First-principles data

| Formula | Symmetry | Functional | 5 nm particle formation energy from slabs optimized with a machine learning potential rather than DFT [eV per atom] |
|---|---|---|---|
| rhombohedral Sc4C2PI | R-3m, #166 | r²SCAN+rVV10, with faces that a learned potential relaxed and DFT didn't | -0.929 |